First-principles data

The point defect Vac_O in beta-gallia (lowest formation energy configuration for each q) was studied in r2SCAN (remark: its two charges lie on unlike sites or axes; not checked against measurements), where its E(2+/0) - E_VBM equals 1.80 eV, its pressure dependence of the (+2/0) level above EV, d(ET − EV)/dP equals -23 meV/GPa and its shift per unit pressure of the (+2/0) trap depth measured from the conduction band edge, EC − ET equals 68 meV/GPa.
The reaction Si-Si + H2 → Si-H + H-Si of one molecule with one Si-Si bond in amorphous Si40C44H60 (SiC:H, [H] = 42 at.%) (at a 2.28 Å bond chosen as representative, where the Si under attack is bound to 2 C and 2 Si and the departing Si to 3 C and 1 Si, the latter's back bonds at 103°, 112° and 117° to the bond) was studied in PBE0-D3(BJ) on r2SCAN+rVV10 geometries (remark: the glass is a bond-switching model; leaves out any barrier to the bond's final parting), where its calculated transition-state band gap at Γ equals 3.76 eV.
Within RPBE//r2SCAN+rVV10, the etch step *NbBr + *Br → NbBr2(g) (the Nb is an adatom, and takes Br from the terrace) on Nb(110) with 0.8 Br per nm² on its terrace (1.23 nm² cell) (remark: not checked against measurements; its electronic state is in doubt) is found to have an activation energy Ea of 0.29 eV.
Within r2SCAN, the point defect As_Al in alpha-aluminium oxide in R-3c (charge -2, atom: O with 3 Al at 1.82 to 1.91 Å and 1 As at 2.00 Å, 2.0 Å from the defect) is found to have a QTAIM atomic charge of O in the ground state of -1.56 e and a Δq_Bader(O) relative to the pristine bulk of 0.11 e.
Within HSE06 on r2SCAN geometries, an In atom (bonded to 5 O; 3.76 Å from the defect) at an O vacancy (charge +2; the missing O was bonded to 3 In and 1 Zn; nearest metals In at 2.3 Å, In at 2.7 Å, Zn at 2.7 Å, In at 2.8 Å and In at 3.4 Å) in a-InGaZnO (In:Ga:Zn = 5:1:3) (remark: such values missed their lab check, which had only other elements; a learned potential made the glass; includes a lasting rearrangement of the glass) is found to have an indium-115 quadrupolar coupling C_Q of -249 MHz.
the gas-phase oxidative addition MoCp(CO)(NO) + CH4 → MoH(CH3)Cp(CO)(NO) was studied in ωB97X-D3(BJ) (ωB97X-V for some structures), where its S(TS) − ΣS(isolated starting reactants) at 298 K and 1 bar for step 2 of 2 on the singlet path equals -146.3 J/(mol K) and its zero-point energy contribution to the transition-state enthalpy relative to the separated reactants (singlet pathway, step 2 of 2) equals -1.0 kJ/mol.
Within transition-state theory on HSE06-D3(BJ)//r2SCAN+rVV10, the reaction [C2H5O]* + Ru(EtCp)2 → EtCp* + [C2H5O]Ru(EtCp) (Ru(EtCp)2 = bis(ethylcyclopentadienyl)ruthenium) at a full inhibitor layer of ethanol (bound by EtOH + OH* → C2H5O* + H2O; 5.9 per nm²), less one molecule per cell, on amorphous HfO2 surface with an OH density of 6.7 nm⁻² (lateral cell area 1.19 nm², under 10 Pa of gas) (remark: not checked against measurements; from a constrained structure, not a true saddle; one patch of a glass that a learned potential made; with estimated vibrations) is found to have a log k (base 10, k in s⁻¹) for the surface reaction from the adsorbed state at 250 °C of -42.5.
The (Al_Si–Cu_i) defect complex in α-quartz silicon dioxide in P3221 (charge -1, spin 1/2, about C2 symmetry, nucleus: Cu with 2 O at 2.07 Å and 1 Si at 2.30 Å, part of the defect and with the most spin) was studied in r2SCAN on HSE06 geometries (remark: this charge is never the stable one), where its spin-up minus spin-down electron count in the atom's Voronoi cell equals 0.323 electrons.